Calculations on trigonal C2N3Ru3Ta2 (P3m1) with HSE06 yield a calculated band gap of 0.00 eV.
Calculations on PdAu2Sn4 (R-3m) with HSE06 yield a calculated band gap of 0.00 eV.
Calculations on IrNi2InB (P4/mmm) with HSEsol yield a calculated band gap of 0.00 eV.
Calculations on triclinic CdMg2S2Se4Zn3 (P1) ((100)-plane biaxial strain: -4.5%) with EV93 yield a calculated band gap of 2.39 eV.
Calculations on TaVGa (Imma) (+0.5% biaxial strain in the (100) plane) with HSE06 yield a calculated band gap of 0.00 eV.
With r2SCAN+SOC, we obtain for cubic Ag2AlTi (Fm-3m) a calculated band gap of 0.00 eV.
With r2SCAN0, we obtain for rhombohedral BeMgSe4Zn2 (R3m) (at the lattice parameters of MgBeZn2S4) a calculated band gap of 4.09 eV.
Calculations on monoclinic Se6Sn2Ti (C2/m) with HISS yield a calculated band gap of 0.74 eV.